1. SrBON (space group P2₁/c, No. 14), 300 K: DFT (r2SCAN) upper cut-off frequency enclosing 50% of the integrated spectral thermal conductivity κ(ω) for 100 nm grains 62 1/cm, upper cut-off frequency enclosing 90% of the integrated spectral thermal conductivity κ(ω) for 100 nm grains 164 1/cm
2. lanthanum beryllate (space group C2/c, No. 15), 300 K: DFT (r2SCAN) upper cut-off frequency enclosing 50% of the integrated spectral thermal conductivity κ(ω) for 100 nm grains 125 1/cm, upper cut-off frequency enclosing 90% of the integrated spectral thermal conductivity κ(ω) for 100 nm grains 509 1/cm
3. magnesium hafnate (space group R3̄, No. 148), 300 K: DFT (r2SCAN) upper cut-off frequency enclosing 50% of the integrated spectral thermal conductivity κ(ω) for 100 nm grains 81 1/cm, upper cut-off frequency enclosing 90% of the integrated spectral thermal conductivity κ(ω) for 100 nm grains 273 1/cm
4. CaAl2Se2S2 (space group Cccm), at 300 K: DFT (r2SCAN) upper cut-off frequency enclosing 50% of the integrated spectral thermal conductivity κ(ω) for 100 nm grains 72 1/cm, upper cut-off frequency enclosing 90% of the integrated spectral thermal conductivity κ(ω) for 100 nm grains 390 1/cm
5. NaNiH₃ (space group Pm3̄m, No. 221), 300 K: DFT (r2SCAN) upper cut-off frequency enclosing 50% of the integrated spectral thermal conductivity κ(ω) for 100 nm grains 160 1/cm, upper cut-off frequency enclosing 90% of the integrated spectral thermal conductivity κ(ω) for 100 nm grains 236 1/cm
6. CdGaSbSe (space group R3m, No. 160), 300 K: r2SCAN+rVV10 upper cut-off frequency enclosing 50% of the integrated spectral thermal conductivity κ(ω) for 100 nm grains 52 1/cm, upper cut-off frequency enclosing 90% of the integrated spectral thermal conductivity κ(ω) for 100 nm grains 100 1/cm
7. ZnGaAlSe₄ (space group I4̄, No. 82), 300 K: DFT (r2SCAN) upper cut-off frequency enclosing 50% of the integrated spectral thermal conductivity κ(ω) for 100 nm grains 51 1/cm, upper cut-off frequency enclosing 90% of the integrated spectral thermal conductivity κ(ω) for 100 nm grains 105 1/cm
8. BSF (space group P2₁/m, No. 11), 300 K: r2SCAN+rVV10 upper cut-off frequency enclosing 50% of the integrated spectral thermal conductivity κ(ω) for 100 nm grains 156 1/cm, upper cut-off frequency enclosing 90% of the integrated spectral thermal conductivity κ(ω) for 100 nm grains 379 1/cm
9. Gd₄Si₃S₁₂ (space group R3c, No. 161), 300 K: DFT (r2SCAN) upper cut-off frequency enclosing 50% of the integrated spectral thermal conductivity κ(ω) for 100 nm grains 40 1/cm, upper cut-off frequency enclosing 90% of the integrated spectral thermal conductivity κ(ω) for 100 nm grains 130 1/cm
10. LiMgN (space group Pnma), at 600 K: DFT (r2SCAN) upper cut-off frequency enclosing 50% of the integrated spectral thermal conductivity κ(ω) for 100 nm grains 154 1/cm, upper cut-off frequency enclosing 90% of the integrated spectral thermal conductivity κ(ω) for 100 nm grains 351 1/cm
11. MgMnO₃ (space group Pnma, No. 62), 300 K: r2SCAN+U upper cut-off frequency enclosing 50% of the integrated spectral thermal conductivity κ(ω) for 100 nm grains 120 1/cm, upper cut-off frequency enclosing 90% of the integrated spectral thermal conductivity κ(ω) for 100 nm grains 377 1/cm
12. strontium pyrovanadate (space group P1̄, No. 2), 300 K: DFT (r2SCAN) upper cut-off frequency enclosing 50% of the integrated spectral thermal conductivity κ(ω) for 100 nm grains 60 1/cm, upper cut-off frequency enclosing 90% of the integrated spectral thermal conductivity κ(ω) for 100 nm grains 268 1/cm